Task: estimate the PBE0 result for Y3Fe5O12 (Ia-3d).
Answer: computed Eg 3.97 eV
Experiment gives it a band gap of 2.8 eV.